compound, space group, case, functional, remark, result
amorphous phase of In-Ga-Zn-O with 2:1:2 cation stoichiometry, -, "O atom (of a hydroxyl; neighbours Zn at 2.03 Å (which has 4 O), In at 2.15 Å (6 O), In at 2.29 Å (6 O); H at 1.011 Å; 1.01 Å from the defect) at interstitial H (charge +1; as a hydroxyl; nearest metals In at 2.6 Å, Zn at 2.7 Å, In at 2.7 Å, Ga at 2.7 Å and In at 3.0 Å)", LAK on r2SCAN geometries, such values missed their lab check; a learned potential made the glass, quadrupole coupling C_Q of ¹⁷O -4.36 MHz; field-gradient asymmetry η 0.29
"silanol-terminated SiO₂ (α-cristobalite, (101) face) with 4.9 single ≡Si–OH sites per nm²", -, "O atom (in C9H17N2O3Zr; bonded to 2 O) of the adsorbed product of the step O-Zr(C5H5)(NMe2)2* + O3 → O-Zr(NMe2)2(C5H5O3)* (earlier: ZrCp(NMe2)3 binds at O-H and loses NMe2 as HNMe2), coverage 0.61 per nm²", PBEsol ΔSCF on r2SCAN+rVV10 geometries, "not checked against measurements; the product may have lower forms; less sure, as electrons probably drifted into a level that the hole pulls down", core-level O 1s binding-energy shift (relative to O bonded to 2 O in gaseous O3) -7.18 eV
amorphous phase of In-Ga-Zn-O with 1:4:1 cation stoichiometry, -, "Zn atom (neighbours O at 1.91, 2.18, 2.34 and 2.38 Å; H at 1.72 Å; nearest metal Ga at 2.97 Å; 1.72 Å from the defect) at an O vacancy holding one H (charge -1; as H on metal; the missing O was bonded to 1 In, 1 Ga and 1 Zn; nearest metals Zn at 2.2 Å, Ga at 2.2 Å, In at 2.5 Å, Ga at 2.8 Å and Zn at 3.1 Å)", LAK on r2SCAN geometries, "such values missed their lab check; a learned potential made the glass; it may ionize in a larger cell; metals trap two of the electrons, and in HSE06 such forms are almost never as stable as charge +1", quadrupole coupling C_Q of ⁶⁷Zn -36.2 MHz; field-gradient asymmetry η 0.85
"hydroxylated m-HfO₂(1̄11) surface (OH coverage: 2.3 nm⁻² terminal, 2.3 nm⁻² bridging)", -, "band of the symmetric Hf-O stretch of OH bonded to two Hf (mixed with the bend of OH bonded to two Hf; one mode per cell) at the reacting site after the step OH* + MeSO3H → O3SMe* + H2O, 1.3 nm² cell", r2SCAN+rVV10, "such values missed their lab check in r2SCAN+rVV10; the product may have lower forms; less sure, as it couples to atoms that were held", harmonic wavenumber 443 cm-1
the gas-phase protolysis Sn(NH2)Cl3 + NH3 → Sn(NH2)2Cl2 + HCl, -, -, ωB97X-D3(BJ), -, Sn-N distance (new bond in the first product) 1.99 Å; Sn-N Mayer bond order (new bond in the first product) 1.08; Hirshfeld charge on the Sn in the first product 0.63 e; H-Cl distance (new bond in the second product) 1.28 Å; H-Cl Mayer bond order (new bond in the second product) 0.99
LiNbO3-type TaLiO₃, -, "silver-for-lithium substitution (Ag_Li), with the pure elements as reservoirs", HSE06, not checked against measurements, formation energy with Fermi level in mid gap 4.26 eV; most stable charge with Fermi level in mid gap 0.00 e; formation energy with Fermi level at valence band top (charge +4) -0.62 eV; formation energy with Fermi level at valence band top (charge +3) 0.15 eV; formation energy with Fermi level at valence band top (charge +2) 1.08 eV; formation energy with Fermi level at valence band top (charge +1) 2.60 eV
4H-SiC, -, "chlorine-hydrogen pair (Cl_C–Hᵢ), on the quasi-cubic site of C, net spin 1 μB at charge +1 and 0 μB at charge 0, in a metastable form at charge 0", r2SCAN, depends on the cell's size; such values missed their lab check, emission width at 0 K (hole capture at charge 0) 0.44 eV
O vacancy in amorphous SiO₂ stack with TaN(001) electrodes and 4.0 extra O per nm², -, "5.8 Å from the electrode's outer plane at interface 2, in the amorphous SiO2, at a site bonded to 2 Si, 8.0×10¹³ per cm²", HSE06, one site in one model; not checked against measurements, formation energy at the electrode's Fermi level (against O2 molecules) 4.87 eV; scavenging energy to move this site's O into the electrode (negative if favourable) (between the electrode's inner atoms) 4.17 eV; scavenging energy to move this site's O into the electrode (negative if favourable) (in a vacancy of N that the electrode already has) 3.84 eV; energy to move this site's O to the nearer interface (negative if favourable) 1.56 eV
F/Ge(100) at a coverage of 6.3 nm⁻² (substrate initially bare with p(2×2) buckled dimers), -, "recoil ejection of GeF from the surface, kick along the outward normal to the group GeF as a whole, which has 3 Ge-Ge bonds to the surface and whose Ge lies 1.64 Å below the highest atom, 1.28 nm² cell at 0 K", r2SCAN, -, mean length of its Ge-Ge bonds to the surface (before the kick) 2.47 Å; Ge-F bond length within the group (before the kick) 1.76 Å; total Bader charge of the group (before the kick) 0.01 e
AlSb, F-43m, "recoiling Sb atom, bonded to 4 Al, 144-atom cell at 0 K, kicked along [1 0.08 0.09], 55° from pointing at a bonded neighbour, on a line that passes 1.6 Å from the Al atom 4.9 Å ahead", r2SCAN molecular dynamics, not checked against measurements, energy stored in the relaxed damage (after a recoil of 14.3 eV) 7.29 eV
(001)-oriented polar orthorhombic Hf₀.₅Zr₀.₅O₂ (space group Pca2_1) between short-circuited titanium-terminated TiN(111) electrodes, -, "8 cation planes thick, ordered alloy, rock-salt TiN strained to fit the film, abrupt single-domain model, polarization counted from cubic fluorite, polarized from bottom to top, with one O moved from the film's outermost layer into the electrode at the top interface, one per 79 Å², neutral cell", PBEsol with a finer k-mesh on r2SCAN+rVV10 geometries, the same calculation in r2SCAN+rVV10 missed its lab check; an electrode reconstructed; the defect may be spread over several sites; the film became distorted at an interface, energy to move that O into the electrode 0.32 eV
"O_i near the SiO₂/Al₀.₂₅Ga₀.₇₅N interface, both polar faces of Al₀.₂₅Ga₀.₇₅N", -, "5.1 Å into the Al0.25Ga0.75N from interface 2, the N face, (000-1), of Al0.25Ga0.75N against SiO2, bonded to 2 Al + 2 Ga at charge +2, bonded to 3 Al at charge -2", r2SCAN, one site in one model; not converged with the cell's size; the same calculation in HSE06 missed its lab check, transition level above valence band of Al0.25Ga0.75N (0/-2) 2.08 eV